Relaxed structures from a DFT study of N on O's site near the interface of amorphous Al2O3 on amorphous In3GaZn2O8

They can include metastable forms and reference structures, such as a clean host or a free molecule. Learned potentials proposed many of the starting structures, and made any amorphous part.

A periodic cell (Al52Ga10In30NO157Zn20, charge +4, net moment 1 μB), relaxed in HSE06:
270
Lattice="11 0 0 0 11 0 0 0 26.1985" pbc="T T T"
O 0.306 10.026 0.23
O 7.55 9.377 0.272
In 8.259 3.33 0.38
In 2.619 3.805 0.571
Zn 6.798 0.12 0.66
Zn 3.51 0.378 0.693
O 5.601 7.165 0.673
O 9.247 4.996 0.944
Ga 5.808 5.28 1.028
In 0.038 6.018 1.012
In 9.424 9.054 0.979
In 3.515 7.446 1.075
O 6.032 3.08 1.191
O 1.346 7.674 1.168
O 3.932 5.22 1.395
Zn 0.025 2.624 1.589
O 3.268 9.723 1.715
O 3.299 2.121 1.849
O 9.193 2.175 1.88
Zn 1.356 9.635 1.927
O 0.969 4.259 2.23
O 9.688 7.335 2.287
O 5.935 0.017 2.418
O 0.88 0.907 2.497
Zn 8.598 5.555 2.661
O 6.666 5.676 2.736
O 8.999 10.28 2.701
In 5.324 2.021 2.816
O 3.927 7.322 3.134
Ga 10.428 0.203 3.39
Ga 2.368 1.601 3.384
Zn 4.143 5.234 3.366
In 4.318 9.512 3.492
Zn 8.817 2.65 3.681
O 0.34 9.526 3.715
Ga 10.202 7.966 3.927
In 7.342 10.567 3.995
O 3.701 0.523 4.128
O 4.795 3.582 4.148
O 9.456 4.464 4.084
O 7.085 1.767 4.177
In 0.653 4.594 4.282
In 6.641 6.915 4.482
O 6.056 8.983 4.468
O 0.565 6.902 4.593
Zn 2.585 7.167 4.565
O 10.056 1.38 4.72
O 1.774 2.669 4.768
O 2.686 5.268 4.768
O 8.643 7.757 4.899
O 3.216 8.82 5.326
Zn 1.409 9.54 5.396
In 6.284 3.103 5.568
O 7.097 5.067 5.648
O 5.215 6.736 6.021
O 8.056 10.435 5.981
Zn 3.729 0.496 6.103
In 3.176 3.847 6.119
Zn 1.112 1.679 6.324
O 0.138 4.737 6.314
In 9.071 4.742 6.251
O 4.565 2.282 6.524
In 9.124 1.061 6.569
Zn 0.108 6.764 6.556
O 1.909 10.924 6.609
O 8.087 2.866 6.717
O 10.983 8.909 6.651
In 4.82 8.513 6.836
In 8.792 8.624 6.918
Zn 5.968 5.51 7.298
O 9.319 6.602 7.409
O 4.728 10.489 7.424
O 10.86 1.005 7.667
O 2.055 2.859 7.667
O 6.934 8.705 7.901
O 4.269 4.622 7.958
Ga 0.507 10.202 7.98
N 1.581 6.788 8.168
In 6.546 10.856 8.331
O 1.991 5.758 8.391
O 8.335 0.787 8.527
In 3.991 2.497 8.637
O 6.986 4.923 8.801
In 7.767 2.933 8.923
O 9.615 3.967 8.936
O 4.38 8.037 8.893
O 5.957 1.836 8.995
O 9.84 9.494 8.963
In 0.422 2.983 9.075
Zn 8.755 5.747 9.104
O 1.622 9.772 9.421
In 3.856 9.98 9.607
O 3.308 0.932 9.781
In 4.353 5.336 9.95
In 6.396 8.055 9.864
O 5.958 10.087 10.249
In 9.303 0.265 10.312
O 10.963 1.409 10.376
O 1.725 3.911 10.39
O 8.346 7.225 10.357
Ga 9.883 8.282 10.391
Zn 1.861 8.123 10.516
Zn 1.619 0.497 10.624
O 4.423 3.349 10.641
O 0.231 7.115 10.744
O 7.957 1.912 10.908
Zn 5.864 1.93 10.978
O 5.737 6.446 11.037
O 2.903 6.487 10.971
Ga 2.85 3.016 11.63
O 9.673 9.658 11.645
O 3.149 9.246 11.666
In 1.183 5.427 11.865
Zn 7.797 6.424 12.139
O 2.119 1.46 12.268
In 4.317 7.41 12.289
In 8.972 2.873 12.39
O 10.666 3.992 12.452
O 5.372 1.214 12.656
O 7.768 4.612 12.658
O 6.008 8.541 12.702
Zn 5.75 10.386 12.678
O 2.85 4.372 12.829
O 10.02 1.299 13.361
Ga 9.827 9.021 13.384
O 8.546 7.663 13.461
Ga 0.852 1.467 13.594
O 0.53 8.41 13.75
In 2.397 9.417 13.654
O 0.728 5.736 13.961
O 3.326 7.528 14.015
Ga 5.87 2.001 14.228
Al 10.876 4.255 14.192
O 7.721 2.427 14.314
O 5.592 3.828 14.299
Al 7.379 4.273 14.346
Zn 3.763 4.461 14.441
O 1.376 10.983 14.52
In 6.99 8.472 14.614
O 6.37 10.481 14.649
O 0.892 2.918 14.716
O 9.369 9.949 14.907
O 9.338 4.504 15.041
Al 0.647 7.12 14.967
In 9.118 1.049 15.288
O 7.183 5.726 15.401
O 3.018 9.376 15.702
O 5.229 1.556 15.928
O 3.976 5.778 15.935
O 10.107 7.26 15.864
Al 3.561 7.63 15.879
Al 8.883 5.976 15.996
O 5.537 7.682 15.966
O 1.839 6.872 16.199
Al 6.11 0.038 16.294
O 2.963 3.532 16.26
Al 1.791 10.526 16.256
Al 9.689 8.955 16.369
Al 1.173 2.653 16.503
Al 5.676 5.865 16.459
O 7.993 8.458 16.626
O 10.339 2.083 16.678
Al 2.301 5.197 16.709
O 7.771 0.416 16.804
O 2.004 1.148 16.848
Al 4.491 2.863 16.948
O 0.253 9.709 16.91
O 0.585 4.329 17.005
O 5.677 4.177 17.236
Al 9.724 3.591 17.411
O 5.445 9.841 17.395
Al 6.471 8.271 17.517
O 8.828 5.166 17.561
O 7.987 2.889 17.823
O 3.777 7.756 17.861
O 6.548 6.41 17.994
Al 7.204 4.453 18.133
O 2.54 10.263 18.184
Al 4.029 9.407 18.344
Al 7.849 1.241 18.365
O 4.141 2.019 18.43
O 2.478 5.306 18.45
Al 0.782 9.607 18.643
Al 2.482 1.13 18.68
O 1.363 2.574 18.763
Al 2.645 6.963 18.957
Al 1.054 4.37 19.098
O 6.406 0.617 19.181
O 10.148 3.497 19.192
O 1.271 8.006 19.18
O 10.085 9.083 19.226
O 9.274 0.882 19.35
O 6.751 8.55 19.264
O 0.731 0.194 19.522
Al 10.83 1.845 19.513
O 10.988 5.749 19.482
Al 7.155 6.824 19.711
Al 4.994 1.556 19.944
O 7.433 4.748 19.884
Al 10.607 7.442 19.92
Al 9.371 5.051 19.963
O 8.865 6.819 20.042
O 4.466 9.377 20.137
Al 9.418 10.343 20.23
Al 6.315 10.009 20.295
O 3.281 0.891 20.381
O 3.388 6.779 20.539
O 5.819 2.856 20.944
O 1.828 4.287 20.871
O 5.886 6.411 20.903
O 7.917 10.212 21.059
O 0.405 1.876 21.241
Al 6.071 4.655 21.312
Al 4.769 7.785 21.276
Al 0.897 0.162 21.399
O 5.492 0.381 21.395
Al 3.729 10.501 21.46
Al 2.905 5.487 21.628
O 0.091 7.418 21.638
O 2.033 9.816 21.557
O 9.732 4.646 21.654
O 10.362 10.373 21.7
Al 1.369 3.051 22.032
O 6.097 8.813 21.973
Al 6.417 1.703 22.234
O 4.322 4.588 22.24
Al 1.657 8.118 22.372
Al 0.077 5.709 22.509
O 8.098 2.182 22.619
O 3.573 8.216 22.589
Al 7.528 9.533 22.632
O 7.122 4.778 22.833
O 1.84 6.271 22.785
Al 8.713 3.922 22.893
O 2.734 2.368 22.986
O 0.594 3.973 23.252
O 3.898 10.871 23.295
O 0.91 0.398 23.432
Al 10.43 9.974 23.393
Al 4.109 3.356 23.49
O 8.954 8.85 23.455
O 7.016 0.018 23.593
O 5.553 2.332 23.681
Al 2.554 0.818 23.846
O 9.943 5.838 23.878
O 0.721 8.792 23.861
Al 8.402 1.328 24.182
Al 6.537 5.685 24.248
O 5.015 6.43 24.21
Al 4.118 7.881 24.2
Al 5.354 10.768 24.289
Al 9.255 7.327 24.363
O 9.236 3.296 24.531
O 9.747 0.234 24.571
Al 10.96 3.817 24.847
O 7.571 7.032 24.839
O 5.359 9.076 24.815
Al 0.414 0.616 25.337
O 4.008 3.363 25.279
O 2.807 8.042 25.365
O 2.227 0.658 25.534
O 7.417 1.682 25.639
Al 5.657 2.556 25.588
O 6.568 4.53 25.611
Al 1.031 8.415 25.591
O 5.125 0.716 25.804
O 1.056 4.846 25.82
O 10.283 7.69 25.784
Al 6.524 8.136 25.764
O 0.259 2.322 25.863

A periodic cell (Al52Ga10In30NO157Zn20, charge +3, net moment 2 μB), relaxed in HSE06:
270
Lattice="11 0 0 0 11 0 0 0 26.1985" pbc="T T T"
O 0.281 9.994 0.231
O 7.548 9.387 0.258
In 8.225 3.362 0.389
Zn 6.825 0.15 0.642
In 2.601 3.783 0.58
Zn 3.524 0.361 0.701
O 5.562 7.168 0.653
O 9.181 5.044 0.941
Ga 5.787 5.282 1.026
In 0.008 5.986 1.04
In 9.399 9.011 1.007
In 3.482 7.43 1.078
O 6.015 3.119 1.164
O 1.309 7.647 1.16
O 3.903 5.217 1.367
Zn 0.002 2.571 1.614
O 3.24 9.699 1.707
O 3.256 2.11 1.845
O 9.153 2.198 1.871
Zn 1.329 9.615 1.936
O 0.911 4.234 2.236
O 9.672 7.324 2.329
O 5.935 0.093 2.357
O 0.855 0.873 2.518
Zn 8.544 5.558 2.678
O 6.621 5.702 2.739
O 8.973 10.282 2.688
In 5.317 2.038 2.787
O 3.832 7.278 3.143
Zn 4.117 5.214 3.348
Ga 10.408 0.157 3.414
Ga 2.347 1.597 3.407
In 4.25 9.476 3.506
Zn 8.761 2.62 3.687
O 0.306 9.479 3.728
Ga 10.161 7.924 3.997
In 7.306 10.585 3.982
O 3.673 0.498 4.115
O 4.821 3.582 4.074
O 9.392 4.443 4.085
O 7.047 1.754 4.211
O 6.091 8.944 4.156
In 0.594 4.524 4.304
In 6.619 6.956 4.511
Zn 2.446 7.119 4.535
O 9.969 1.329 4.718
O 2.644 5.203 4.702
O 0.476 6.83 4.681
O 1.712 2.634 4.788
O 8.608 7.749 4.965
O 3.108 8.798 5.264
Zn 1.321 9.543 5.444
In 6.195 3.095 5.586
O 7.002 5.061 5.664
O 7.931 10.404 6.039
Zn 3.717 0.532 6.089
In 8.994 4.72 6.235
O 5.413 6.986 6.21
In 3.051 4.007 6.271
O 0.059 4.615 6.338
Zn 1.113 1.683 6.385
O 4.436 2.354 6.5
In 9.081 1.023 6.584
O 8.03 2.852 6.727
Zn 0.074 6.644 6.705
O 10.899 8.954 6.691
O 1.908 10.909 6.651
In 4.335 8.464 7
In 8.738 8.595 7.004
O 2.66 6.625 7.106
Zn 5.993 5.576 7.342
O 4.752 10.455 7.291
O 9.238 6.541 7.437
O 10.829 1.007 7.684
O 1.996 2.911 7.716
N 1.708 6.766 7.876
O 4.299 4.625 7.989
Ga 0.504 10.215 8.03
O 7.074 8.709 8.279
In 6.515 10.782 8.253
O 8.294 0.764 8.527
In 3.979 2.527 8.64
O 5.92 1.792 8.934
In 7.723 2.891 8.929
O 6.889 4.895 8.914
O 9.529 3.979 9.018
O 3.944 8.242 9.023
O 9.883 9.503 9.035
In 0.378 3.082 9.111
Zn 8.674 5.759 9.17
O 1.555 9.807 9.542
O 3.179 1.04 9.796
Zn 2.138 7.667 9.752
In 3.808 10.119 9.866
In 4.679 5.255 9.993
In 9.277 0.232 10.287
In 6.736 8.312 10.324
O 5.931 10.274 10.292
O 10.831 1.525 10.428
O 1.758 3.901 10.399
Ga 10.161 8.296 10.433
O 8.605 7.209 10.508
Zn 1.458 0.542 10.61
O 4.5 3.296 10.668
O 0.501 7.124 10.697
Zn 5.884 1.75 10.947
O 7.932 1.863 10.922
O 3.118 6.395 10.967
O 5.88 6.549 11.018
Ga 2.891 2.964 11.597
O 9.764 9.659 11.677
In 1.323 5.453 11.85
O 3.63 9.514 11.957
O 2.088 1.432 12.244
Zn 8.155 6.35 12.242
In 9.068 2.843 12.301
In 4.424 7.454 12.255
O 10.691 4.055 12.426
O 6.243 8.586 12.565
O 5.305 1.251 12.685
O 7.85 4.567 12.657
Zn 5.461 10.359 12.737
O 2.856 4.282 12.851
O 10.054 1.309 13.377
Ga 9.91 9.063 13.414
Ga 0.887 1.466 13.613
O 8.684 7.649 13.56
In 2.451 9.422 13.671
O 0.595 8.428 13.797
O 0.784 5.754 13.958
O 3.439 7.533 13.995
Ga 5.883 2.037 14.206
Al 10.92 4.274 14.159
O 7.74 2.415 14.324
O 5.646 3.868 14.303
Al 7.446 4.251 14.345
Zn 3.815 4.489 14.412
O 1.403 10.983 14.541
In 7.06 8.498 14.581
O 6.269 10.42 14.643
O 0.912 2.93 14.716
O 9.384 9.966 14.926
Al 0.684 7.119 14.987
O 9.399 4.51 15.055
In 9.138 1.074 15.286
O 7.24 5.719 15.392
O 3.045 9.366 15.72
O 5.24 1.569 15.911
O 4.022 5.775 15.93
O 10.164 7.263 15.914
Al 3.616 7.626 15.863
O 5.588 7.683 15.937
Al 8.927 5.987 16.002
O 1.897 6.87 16.195
Al 6.093 0.037 16.272
O 2.989 3.535 16.262
Al 1.82 10.527 16.264
Al 5.727 5.862 16.431
Al 9.72 8.961 16.386
Al 1.206 2.66 16.495
O 8.026 8.462 16.625
O 10.372 2.08 16.681
Al 2.35 5.196 16.708
O 7.761 0.418 16.773
O 2.035 1.155 16.852
Al 4.518 2.869 16.941
O 0.281 9.722 16.916
O 0.62 4.331 17.018
O 5.707 4.178 17.226
Al 9.754 3.595 17.391
O 5.459 9.843 17.394
Al 6.494 8.276 17.5
O 8.856 5.168 17.566
O 8.013 2.889 17.801
O 3.815 7.75 17.862
O 6.574 6.416 17.977
Al 7.228 4.451 18.122
O 2.562 10.27 18.191
Al 7.859 1.239 18.337
Al 4.047 9.404 18.34
O 4.17 2.031 18.427
O 2.508 5.306 18.452
Al 0.806 9.616 18.646
Al 2.511 1.143 18.679
O 1.388 2.575 18.773
Al 2.668 6.965 18.952
Al 1.066 4.374 19.078
O 6.422 0.622 19.169
O 10.168 3.497 19.173
O 1.292 8.01 19.167
O 10.1 9.086 19.21
O 9.284 0.879 19.325
O 6.764 8.555 19.253
O 0.739 0.196 19.526
Al 10.843 1.847 19.501
O 0.002 5.759 19.45
Al 7.165 6.827 19.697
Al 5.02 1.566 19.943
O 7.445 4.754 19.871
Al 9.385 5.054 19.93
Al 10.618 7.445 19.898
O 8.877 6.822 20.023
O 4.476 9.383 20.135
Al 9.426 10.345 20.215
Al 6.324 10.017 20.282
O 3.302 0.903 20.374
O 3.386 6.788 20.547
O 5.84 2.866 20.941
O 1.811 4.302 20.877
O 5.889 6.417 20.886
O 7.925 10.215 21.047
O 0.399 1.879 21.238
Al 6.087 4.662 21.305
Al 4.773 7.789 21.282
Al 0.894 0.168 21.404
O 5.512 0.394 21.384
Al 3.738 10.513 21.45
O 2.038 9.827 21.547
O 9.765 4.635 21.608
Al 2.898 5.495 21.633
O 0.098 7.429 21.616
O 10.361 10.372 21.692
Al 1.346 3.065 22.032
O 6.099 8.821 21.972
Al 6.445 1.718 22.242
O 4.315 4.588 22.227
Al 1.654 8.129 22.366
Al 0.059 5.722 22.483
O 8.113 2.247 22.637
O 3.564 8.229 22.587
Al 7.521 9.559 22.626
O 7.128 4.817 22.824
O 1.82 6.275 22.789
Al 8.759 4.031 22.931
O 2.71 2.376 22.988
O 0.568 3.979 23.265
O 3.904 10.89 23.274
O 0.911 0.394 23.421
O 8.938 8.865 23.449
Al 10.415 9.977 23.387
Al 4.096 3.36 23.479
O 7.012 0.051 23.572
O 5.545 2.351 23.667
Al 2.553 0.815 23.842
O 9.806 5.835 23.768
O 0.702 8.789 23.856
Al 8.437 1.393 24.185
Al 6.508 5.709 24.233
O 4.982 6.441 24.17
Al 4.098 7.897 24.203
Al 5.354 10.79 24.279
Al 9.208 7.333 24.35
O 9.75 0.248 24.562
O 9.262 3.293 24.56
O 7.53 7.058 24.835
O 5.339 9.096 24.812
Al 10.997 3.729 24.872
Al 0.425 0.566 25.347
O 3.983 3.361 25.266
O 2.779 8.031 25.361
O 2.236 0.591 25.525
O 7.413 1.709 25.624
Al 5.645 2.575 25.569
O 6.544 4.549 25.582
Al 1.001 8.389 25.59
O 5.117 0.738 25.785
O 1.024 4.819 25.831
O 10.254 7.657 25.767
Al 6.498 8.159 25.774
O 0.297 2.267 25.886

A periodic cell (Al52Ga10In30NO157Zn20, charge +3, net moment 2 μB), relaxed in HSE06:
270
Lattice="11 0 0 0 11 0 0 0 26.1985" pbc="T T T"
O 0.304 9.99 0.233
O 7.575 9.38 0.269
In 8.243 3.354 0.4
Zn 6.843 0.141 0.64
In 2.627 3.78 0.585
Zn 3.534 0.356 0.69
O 5.586 7.181 0.668
O 9.22 5.029 0.938
Ga 5.809 5.294 1.024
In 0.041 5.98 1.024
In 9.434 9.005 0.999
In 3.502 7.43 1.086
O 6.035 3.085 1.171
O 1.335 7.646 1.157
O 3.93 5.214 1.377
Zn 0.03 2.567 1.617
O 3.264 9.7 1.71
O 3.283 2.099 1.843
O 9.182 2.193 1.876
Zn 1.354 9.604 1.942
O 0.952 4.228 2.237
O 9.725 7.313 2.317
O 5.954 0.031 2.375
O 0.886 0.869 2.53
Zn 8.598 5.547 2.679
O 6.67 5.684 2.715
O 9.012 10.271 2.693
In 5.336 2.007 2.794
O 3.885 7.281 3.148
Ga 10.444 0.146 3.435
Ga 2.379 1.593 3.409
Zn 4.124 5.205 3.359
In 4.303 9.489 3.49
Zn 8.812 2.62 3.694
O 0.348 9.471 3.736
Ga 10.218 7.904 3.988
In 7.341 10.559 3.977
O 3.728 0.521 4.12
O 4.822 3.564 4.088
O 9.44 4.446 4.091
O 7.082 1.745 4.183
In 0.627 4.54 4.308
O 6.078 8.954 4.353
In 6.627 6.904 4.48
Zn 2.569 7.125 4.629
O 10.034 1.344 4.729
O 2.666 5.207 4.733
O 0.542 6.841 4.707
O 1.762 2.639 4.797
O 8.63 7.714 4.908
O 3.203 8.844 5.275
Zn 1.386 9.516 5.454
In 6.248 3.087 5.559
O 7.056 5.043 5.632
O 5.242 6.761 6.041
O 8.024 10.41 5.982
Zn 3.729 0.504 6.1
In 3.099 3.923 6.228
O 0.085 4.588 6.348
In 9.014 4.726 6.265
Zn 1.103 1.671 6.365
O 4.514 2.32 6.523
In 9.098 1.029 6.585
O 1.917 10.92 6.64
O 8.059 2.836 6.722
Zn 0.135 6.604 6.705
O 10.911 8.978 6.671
In 4.681 8.488 6.866
In 8.772 8.588 6.911
O 2.646 6.783 7.194
Zn 5.937 5.511 7.325
O 9.313 6.571 7.43
O 4.747 10.481 7.388
O 10.834 0.997 7.684
O 2.038 2.857 7.728
O 6.928 8.659 7.922
O 4.229 4.603 7.994
N 1.692 6.83 7.965
Ga 0.465 10.21 8.011
In 6.536 10.797 8.354
O 8.306 0.779 8.555
In 4.009 2.452 8.648
O 7.056 4.921 8.727
In 7.754 2.931 8.927
O 4.314 8.058 8.916
O 5.953 1.803 9.042
O 9.604 3.967 9.024
O 9.805 9.517 9.033
In 0.431 3.073 9.099
Zn 8.789 5.758 9.166
O 1.58 9.702 9.46
O 3.256 0.878 9.727
In 3.796 9.929 9.691
Zn 1.642 7.768 9.821
In 6.33 7.931 9.823
In 3.987 5.324 9.941
In 9.302 0.307 10.337
O 5.951 9.994 10.255
O 10.965 1.464 10.381
O 1.755 4.069 10.384
O 8.264 7.214 10.437
Ga 9.786 8.312 10.456
Zn 1.6 0.541 10.62
O 4.364 3.337 10.646
O 0.055 7.038 10.694
O 7.972 1.971 10.944
O 5.522 6.355 10.932
Zn 5.86 1.993 11.023
O 2.734 6.653 10.974
Ga 2.811 3.101 11.663
O 9.652 9.698 11.704
In 1.097 5.543 11.918
O 3.568 9.467 11.854
O 2.099 1.534 12.257
Zn 7.796 6.518 12.277
In 4.301 7.384 12.28
Zn 5.524 10.214 12.307
In 8.967 2.925 12.447
O 10.668 4.028 12.544
O 5.409 1.088 12.601
O 6.109 8.398 12.708
O 2.848 4.504 12.808
O 7.753 4.675 12.76
O 10.047 1.355 13.409
Ga 9.876 9.065 13.433
Ga 0.879 1.49 13.626
O 8.614 7.697 13.582
In 2.462 9.437 13.647
O 0.573 8.444 13.791
O 0.716 5.781 14.015
O 3.329 7.53 14.011
Ga 5.908 1.707 14.239
O 5.462 3.598 14.244
O 7.712 2.428 14.333
Al 7.123 4.182 14.318
Al 10.951 4.259 14.285
Zn 3.716 4.374 14.459
O 1.425 10.997 14.514
In 7.004 8.627 14.605
O 1.006 2.934 14.747
O 6.371 10.622 14.701
O 9.396 9.993 14.946
Al 0.667 7.162 15.027
In 9.157 1.088 15.33
O 9.551 4.429 15.345
O 7.197 5.588 15.43
O 3.063 9.382 15.707
O 4.011 5.78 15.909
O 10.123 7.278 15.923
Al 3.598 7.635 15.862
O 5.582 7.688 15.944
O 5.275 1.547 16.017
Al 8.897 5.97 16.025
O 1.884 6.893 16.23
Al 1.837 10.533 16.248
O 3.017 3.542 16.288
Al 6.165 0.062 16.4
Al 9.702 8.981 16.405
Al 5.693 5.88 16.472
Al 1.248 2.658 16.556
O 7.996 8.501 16.623
O 10.421 2.082 16.705
Al 2.364 5.217 16.727
O 2.083 1.145 16.847
O 7.845 0.415 16.854
O 0.297 9.722 16.9
Al 4.537 2.868 16.971
O 0.681 4.356 17.024
Al 9.774 3.675 17.263
O 5.689 4.199 17.259
O 5.473 9.831 17.424
Al 6.491 8.271 17.521
O 8.85 5.24 17.643
O 8.027 2.926 17.757
O 3.819 7.75 17.868
O 6.561 6.437 17.992
Al 7.233 4.469 18.126
O 2.576 10.267 18.198
Al 7.893 1.303 18.375
Al 4.051 9.399 18.355
O 4.167 2.05 18.462
O 2.537 5.318 18.469
Al 0.817 9.629 18.632
Al 2.525 1.136 18.686
O 1.413 2.586 18.733
Al 2.667 6.977 18.964
O 10.197 3.532 19.104
Al 1.07 4.391 19.058
O 6.435 0.656 19.159
O 1.299 8.033 19.178
O 10.102 9.111 19.192
O 6.777 8.561 19.271
O 9.298 0.926 19.366
O 0.029 5.79 19.446
O 0.753 0.216 19.498
Al 10.856 1.883 19.463
Al 7.177 6.833 19.715
O 7.439 4.766 19.876
Al 9.402 5.07 19.872
Al 10.624 7.467 19.898
Al 5.025 1.581 19.961
O 8.889 6.838 20.028
O 4.489 9.389 20.143
Al 9.439 10.37 20.211
Al 6.338 10.029 20.283
O 3.3 0.906 20.394
O 3.396 6.805 20.555
O 1.824 4.309 20.869
O 5.902 6.428 20.906
O 5.852 2.872 20.959
O 7.94 10.23 21.044
O 0.424 1.896 21.206
Al 6.105 4.669 21.312
Al 4.787 7.799 21.29
Al 0.917 0.184 21.375
O 5.527 0.401 21.381
O 2.05 9.833 21.545
Al 3.75 10.514 21.456
O 9.777 4.641 21.567
Al 2.91 5.499 21.628
O 0.103 7.449 21.617
O 10.386 10.384 21.678
Al 1.359 3.073 22.024
O 6.113 8.835 21.981
O 4.327 4.599 22.236
Al 6.469 1.72 22.251
Al 0.062 5.727 22.449
Al 1.667 8.135 22.361
O 8.136 2.259 22.636
O 3.579 8.235 22.597
Al 7.541 9.571 22.624
O 7.146 4.82 22.832
O 1.823 6.278 22.777
Al 8.793 4.057 22.921
O 2.723 2.39 22.993
O 0.561 3.977 23.253
O 3.92 10.896 23.276
O 0.923 0.411 23.412
O 8.96 8.875 23.443
Al 10.44 9.99 23.373
Al 4.115 3.365 23.483
O 7.028 0.062 23.566
O 5.561 2.35 23.676
O 9.797 5.831 23.733
Al 2.565 0.823 23.833
O 0.726 8.804 23.854
Al 8.471 1.418 24.186
Al 6.532 5.708 24.243
O 5.007 6.445 24.196
Al 4.121 7.901 24.209
Al 9.228 7.335 24.334
Al 5.374 10.793 24.276
O 9.77 0.251 24.559
O 9.28 3.293 24.56
O 7.555 7.06 24.839
O 5.363 9.101 24.815
Al 0.019 3.717 24.868
Al 0.442 0.563 25.342
O 4.005 3.359 25.273
O 2.803 8.034 25.366
O 2.252 0.586 25.516
O 7.437 1.703 25.626
Al 5.663 2.562 25.577
O 6.566 4.553 25.602
Al 1.026 8.392 25.583
O 5.14 0.728 25.794
O 1.053 4.809 25.82
O 10.283 7.647 25.75
Al 6.52 8.16 25.774
O 0.317 2.261 25.889
